amorphous InGaZnO4 of low density (5.53 g/cm³), O atom (bonded to 1 In, 1 Ga and 1 Zn; 2.96 Å from the defect) at interstitial H (charge -1; as H on metal; nearest metals Zn at 1.6 Å, Ga at 2.0 Å, Zn at 3.0 Å, Zn at 3.1 Å and In at 3.2 Å)
functional: r2SCAN
remark: not checked against measurements; a learned potential made the glass; usually not the lowest form at this charge; without the cell's charged background, about 0.2 eV higher per unit of positive charge; with the core hole its sign may differ
ΔEB(O 1s, initial state) with respect to the pristine-film O average: -0.48 eV
initial-state O 1s core-level shift (CLS) from the same atom's binding energy in the pristine structure: -0.22 eV

Pbcn-phase HfO2 with Ga and Ta substituting 12.5% and 12.5% of the cations, respectively, zero pressure, one Hf24Ga4Ta4O64 SQS
functional: PBEsol
remark: not checked against measurements
energy relative to the polar orthorhombic Pca2_1 phase: 3.4 meV per formula unit

tetragonal (P42/nmc) HfO2 with Ti on 6.25% of the cation sites, clamped to the polar phase's (111) plane at +2% biaxial strain, in its own lowest orientation, one quasi-random Hf30Ti2O64 cell
functional: LDA
remark: the same calculation in r2SCAN+rVV10 missed its lab check; the tetragonal cell is distorted, and is tetragonal only on average
energy relative to the polar orthorhombic Pca2_1 film: 29.8 meV per formula unit

slab model of the antipolar orthorhombic Pbca ZrO2 (211) surface (free-standing, 5 cation layers), hkl in the 10.1 × 5.3 × 5.1 Å cell setting, 4 H2O/91 Å² adsorbed on each face
functional: r2SCAN+rVV10
remark: not checked against measurements
excess energy over the bulk monoclinic (P21/c) polymorph and free H2O molecules at 0 K: 142.9 meV per cation
E(parent bulk) − E(monoclinic P21/c bulk): 21.0 meV per cation

bare Ru(0001), C atom (in C2H6FSi; bonded to 3 H and Si; one of 2 alike) of reacted SiMe3F (split into C2H6FSi (on Ru) and CH3 (on Ru)), coverage 0.99 per nm²
functional: r2SCAN ΔSCF on r2SCAN+rVV10 geometries
remark: its lab check passed, but had no case like this; other products may be lower
BE(C 1s) relative to the Fermi edge with single-line experimental calibration: 283.73 eV

CHCHCCHCHC adsorbed on C49 TiSi2(021) with Si termination (a < c < b setting)
functional: rev-vdW-DF2
remark: the surface itself rearranges
net Bader charge of the adsorbate: -3.47 e
ΔΦ_ads at an area of 1.36 nm² per adsorbate: -0.53 eV
top harmonic vibrational frequency of the adsorbed species: 3086 cm-1

bare (0001) surface of α-Al2O3, F atom (bonded to Mo, and to Al of the surface; one of 2 alike) of intact adsorbed MoF6, areal coverage of 0.73 per square nanometer
functional: r2SCAN+rVV10
remark: partly dissociated, with a bond stretched by over 18%; at best metastable, as a reacted form is lower; a bond of the surface opens
d(F–Mo): 2.15 Å
length of the F-Al bond to the substrate: 1.77 Å
vertical distance above the highest heavy atom of the adsorbate-free surface: 2.0 Å

polar orthorhombic (Pca21) ZrO2 with Y on 3.12% of the cation sites and F on 1.56% of the anion sites, stress-free, one quasi-random Zr31YO63F cell, lowest unconstrained path found for polarization reversal in 32 formula units
functional: r2SCAN
remark: not checked against measurements; its saddle is one of uniform reversal
ferroelectric switching barrier: 39.6 meV per formula unit

O-containing symmetric tilt CSL boundary Σ13 (510)[001] in fcc-Cu, interstitial occupancy, solute areal density of 3.07×10¹⁴ cm⁻²
functional: LAK + Landauer transport
remark: the same calculation in r2SCAN missed its lab check on pure metals' clean boundaries; may not be converged
additional specific resistance due to the solute: 0.412 fΩ m²
RA product: 0.527 fΩ m²
mean electron reflectivity: 37.3 %
ballistic Landauer conductance per unit area: 0.7067 ×10¹⁵ S/m²

anatase TiO2, pair made of a Ti vacancy and an O vacancy (VTi–VO), charge -1, spin 1/2, about Cs symmetry, nucleus: O with 2 Ti at 1.98 Å, with the most spin
functional: HSE06
remark: this charge is never the stable one
integrated p spin density inside the atomic PAW sphere: 0.710 electrons

N on O's site in amorphous In-Zn oxide (In:Zn = 1:1), at an O site originally bonded to Zn at 1.92 Å, Zn at 1.96 Å, Zn at 2.04 Å, In at 2.21 Å
functional: HSE06 (relaxed in HSE06)
remark: a learned potential made the glass; not checked against measurements, and a related check on crystals missed; one site in one model
ΔE for filling V_O with ½N2 (q = 0 → -1, EF = E_CBM, negative if favorable): 1.16 eV
ΔE for filling V_O with ½N2 (q = +2 → -1, EF = E_CBM, negative if favorable): 1.94 eV

monoclinic Hf0.5Zr0.5O2 of space group P21/c doped with Gd (3.12% of cation sites) and Ga (3.12% of cation sites), compensated by vacancies on 1.56% of O sites, zero pressure, one Hf15Zr15GdGaO63 SQS
functional: HSE06
remark: not checked against measurements
average high-frequency dielectric constant ε∞: 4.33

gaseous Ir(allyl)(CO), name: (allyl)(carbonyl)iridium
functional: r2SCAN-D4//ωB97X-D3(BJ)
remark: not checked against measurements
vertical ionization energy: 7.66 eV
adiabatic ionization energy (AIE): 7.55 eV
VEA: 1.11 eV
adiabatic electron affinity Eea: 1.35 eV
vertical electron detachment energy of the anion: 1.43 eV

amorphous In-Ga-Zn oxide (In:Ga:Zn = 1:4:1), Ga atom (neighbours O at 1.81, 1.88, 1.88 and 1.91 Å; nearest metal Ga at 3.08 Å; 4.9 Å from the defect) at an O vacancy (charge +1; the missing O was bonded to 3 Ga; nearest metals Ga at 1.7 Å, Ga at 1.9 Å, Ga at 2.6 Å, Zn at 3.4 Å and Ga at 3.4 Å)
functional: r2SCAN
remark: not checked against measurements; a learned potential made the glass; this method's Ga and In couplings were 30 to 70% too small in two measured radicals; the isotropic part lacks core polarization; this form is never the stable one in HSE06
isotropic hyperfine parameter for ⁶⁹Ga: 23.2 MHz
gallium-69 principal hyperfine value of least magnitude: 21.9 MHz
⁶⁹Ga hyperfine principal value (intermediate in magnitude): 22.2 MHz
⁶⁹Ga HFC tensor principal value of greatest magnitude: 25.5 MHz

α-cristobalite SiO2(101) with 4.9 single silanols per nm², reaction O-SiMe2(NMe2)* + H2O + H2O → O-SiMe2(OH)* + HNMe2 + H2O (co-reactant's ligand exchange; following O-H* + SiMe2(NMe2)2 → O-SiMe2(NMe2)* + HNMe2; the grafted Si is bonded to one O of the surface), 1.63 nm² cell
functional: RPBE//r2SCAN+rVV10
remark: r2SCAN+rVV10 missed its lab check on barriers
forward reaction barrier from the adsorbed state: 0.93 eV
apparent barrier referenced to separated reactants: 0.69 eV
reverse barrier height with respect to the products in their adsorbed state: 1.61 eV
Ea,overall incl. desorption (largest energy increase from any state to a later one): 0.93 eV

In-Ga-Zn oxide (amorphous, 1:3:2 metal atomic ratio), Ga atom (neighbours O at 1.80, 1.81 and 1.81 Å; H at 1.72 Å; nearest metal Zn at 2.97 Å; 1.72 Å from the defect) at an O vacancy holding one H (charge -1; as H on metal; the missing O was bonded to 2 In, 1 Ga and 1 Zn; nearest metals Ga at 1.8 Å, In at 1.9 Å, Zn at 2.6 Å, In at 3.0 Å and Ga at 3.6 Å)
functional: r2SCAN ΔSCF
remark: not checked against measurements; a learned potential made the glass; it may ionize in a larger cell; metals trap two of the electrons, and in HSE06 such forms are almost never as stable as charge +1; without the cell's charged background, about 0.2 eV higher per unit of positive charge
ΔEB(Ga 2p) with respect to the pristine-film Ga average: 0.11 eV